At the HSE06 level, Mg replacing Cu in CuLaSrTe3 (space group Cmcm, #63) (substitution level 1/6) (remark: doubtful: it includes the strain energy of another functional's geometry) shows an energy of substitution of -0.1 eV.
According to MACE-MPA-0 (machine-learned potential), K replacing Ba in BaF5La (space group C2/c, #15) (substitution level 1/6) has an energy of substitution of 3.8 eV.
According to r²SCAN, a neutral S-on-Pb antisite (next to 6 Se) in Pb6SSe4Te (space group P1, #1) (36-atom host supercell) has a net spin magnetisation per cell of 2 Bohr magnetons and a largest single-site spin moment (m_max) of 0.598 Bohr magnetons.
At the PBEsol level, a neutral native Pu interstitial in OPu (space group R-3m, #166) (28-atom host supercell, Pu-rich regime) shows a defect formation enthalpy ΔH_f of 4.9 eV.
According to r2SCAN+D3(BJ), LiTiSi2O6 (space group C2/c) has a net spin moment of 0.1 μB/atom.
According to HSE06, Hf substituting for Zn in Cu2ZnSnS4 (space group I-42m) (1 in 4) has an energy of substitution of 0.0 eV.
According to r²SCAN, Cu4YZn2(101) (space group I4/mmm, #139) (film thickness 7.8 Å) has a surface energy per unit area of 1.6 J/m².
According to PET-OMat-S (machine-learned potential), a neutral interstitial H atom in HfO8Si2Sn (space group Cmmm, #65) (48 atoms per supercell, pure elements as reference) has a defect formation enthalpy ΔH_f of 0.0 eV.
At the HSE06 level, double perovskite NbO6ScSr2(010) (space group P2_1/c, #14) (film thickness 8.5 Å) shows an electron affinity χ of 2.4 eV.
According to PBEsol, Mo replacing Zr in Al4C5Zr2 (space group C2/m, #12) (substitution level 1/6) (remark: doubtful: it relaxed to a cell whose proportions differ from the given one's by over 8%) has a D(E) averaged from about 0.4 eV below to about 0.4 eV above E_F of 0.203 states/eV per atom.
According to HSE06, Mo2Ta3W(100) (space group Cmmm, #65) (film thickness 9.2 Å) (remark: doubtful) has a D(E) averaged from about 0.2 eV below to about 0.2 eV above E_F of 0.660 states/eV per atom.
At the SCAN+rVV10 level, Fe replacing Zr in zirconium monosulfide (ZrS) (space group P4/nmm, #129) (substitution level 1/16) (remark: doubtful: it includes the strain energy of another functional's geometry) shows an energy of substitution of 2.0 eV.